DFT results

Crystal, Symmetry, System, Method, Remark, Result
Mn2Fe4Ni, "Imm2, No. 44", -, r²SCAN, -, ρ 7.420 g/cm3; mean nearest-neighbour distance 2.569 Å; average distance from Ni to its 12 nearest neighbors 2.602 Å
ordered SnS1.5Te0.5, "C2/m, No. 12", -, LDA, -, calculated direct band gap 0.534 eV
YRh2Sn, "I4/mmm, No. 139", -, MACE-MPA-0 (machine-learned potential), doubtful: it relaxed to a cell whose proportions differ from the given one's by over 8%, c44 54.10 GPa; ν (Hill average) 0.370; aggregate compressional wave velocity VP 4.163 km s⁻¹; transverse acoustic velocity vT in polycrystalline form 1.891 km s⁻¹; θD^el 239.9 K
Nb4CoAs(101) surface, "P4/mcc, No. 124", 3.9-Å-thick slab, r2SCAN+rVV10, -, γ_surf 2.30 J/m^2
Sr2Ca2Mg, "I4/mmm, No. 139", -, HSE06, -, electronic DOS in a window of about ±0.2 eV centered on the Fermi energy 0.927 states/eV per atom
TaVGa, Imma, -, PBEsol+DMFT, -, maximum dynamically screened moment of a d shell in the paramagnetic state 0.228 μB; maximum instantaneous local moment of a d shell 1.866 μB; m*/m_band 1.167
MgLuAlO4(11-20) surface, "R3m, No. 160", 5.0-Å-thick slab, r2SCAN+D3(BJ), -, CBM depth below vacuum 1.80 eV
Cu2ZnIn2S5, Cm, -, AM05, doubtful: it includes the strain energy of another functional's geometry, formation enthalpy -0.55 eV atom⁻¹
ordered Si0.5Sn0.5(100) surface, "Pmna, No. 53", H-terminated 6.3 Å slab, HSEsol+SOC, -, calculated direct band gap 1.594 eV
MgLaSn(100) surface, "P4/nmm, No. 129", 4.6-Å-thick slab, PBEsol, -, electronic DOS in a window of about ±0.2 eV centered on the Fermi energy 0.971 states/eV per atom
Sr2GeO4, P21/c, "Pd substituting for Ge, 1 in 4", HSE06, doubtful, calculated widest band gap in the vicinity of the Fermi level 1.861 eV
In2Al4N5As, P3m1, "Pb substituting for In (site 2 of 2), 1 in 8", PBEsol, -, unit-cell parameter a 3.354 Å; cell length c 17.14 Å; mean dopant-site bond length (CN = 4) 2.319 Å; lattice volume change on a per-atom basis 0.950 %
NbRuNiAl(110) surface, "F-43m, No. 216", 10.7-Å-thick slab, LDA, -, work function Φ 4.62 eV
ZrS2, -, sheet, vdW-DF3-opt2, -, CBM depth below vacuum 5.49 eV
InGa4As2Sb3, "R3m, No. 160", "germanium-on-antimony substitution (site 3 of 3), substituted fraction x = 1/9", PET-MAD-S 1.6 (machine-learned potential), -, substitutional energy 0.52 eV
SrSnS2(100) surface, "P2_1/m, No. 11", 4.2-Å-thick slab, r²SCAN, -, ionization potential (IP) 4.57 eV
L10 TiAl, -, "rhodium-on-titanium substitution, dopant: Rh, 6.25%", LDA, -, electronic DOS in a window of about ±0.4 eV centered on the Fermi energy 0.901 states/eV per atom
AlB2-type NbB2, P6/mmm, "La substituting for Nb, 1 in 8", r²SCAN, -, electronic DOS in a window of about ±0.4 eV centered on the Fermi energy 0.337 states/eV per atom
Sc2SiSe(010) surface, "Cmcm, No. 63", 10.4-Å-thick slab, r²SCAN, -, γ_surf 0.31 J/m^2
TiV3(110) surface, "Cmcm, No. 63", 9.9-Å-thick slab, HSE06, -, calculated band gap 0.00 eV
CuPdBiSe3(010) surface, "P2_12_12_1, No. 19", 4.0-Å-thick slab, r²SCAN, -, ionization potential (IP) 5.18 eV
Y3CuZn2(101) surface, "P4/mmm, No. 123", 13.2-Å-thick slab, SG4, doubtful: it includes the strain energy of another functional's geometry, γ_surf 1.45 J/m^2
V8Rh, "I4/mmm, No. 139", "neutral vacancy on the vanadium sublattice (next to 2 Rh and 6 V), 27-atom simulation cell", HSE06, -, electronic DOS in a window of about ±0.4 eV centered on the Fermi energy 0.883 states/eV per atom
RhCo4, "I4/mmm, No. 139", -, BEEF-vdW, -, net magnetic moment μ 1.45 μB/atom